Simulation summary

HISS run on interstitial H near the interface of SiO2 on Si(111), 3.4 Å into the amorphous SiO2 from interface 1, bonded to 1 O at charge +1, bonded to 1 Si at charge -1 (remark: one site in one model; a metastable level in HSE06; includes a wider rearrangement of the stack; its rebonding leaves an atom further out short of a bond; the H stays a proton, with its electrons on the stack's own atoms; the same calculation in HSE06 missed its lab check) finished: ε(0/-1) − E_VBM, Si = 1.00 eV
HSE06 run on interstitial O near the interfaces of the HfO₂/SiO₂/Si(001) structure, 0.9 Å into the amorphous HfO2 from interface 2, the first interface of SiO2 with HfO2, bonded to 1 Hf + 1 O + 1 Si at charge 0, bonded to 1 Hf + 2 Si at charge -2 (remark: one site in one model; one charge is only metastable; includes a wider rearrangement of the stack; the defect moves or rebonds away from this site; not converged with the cell's size; its depth differs with its charge; this method missed its lab check) finished: ε(0/-1) − E_VBM, Si = -0.36 eV, thermodynamic transition level (0/-1), energy below the conduction band minimum of Si = 1.48 eV, trap energy ET − EV for the 0/-1 transition, with respect to the a-SiO₂ valence band = 3.14 eV, Ec − E(0/-1), amorphous SiO₂ = 4.33 eV, trap energy ET − EV for the 0/-1 transition, with respect to the a-HfO₂ valence band = 2.84 eV, Ec − E(0/-1), amorphous HfO₂ = 2.72 eV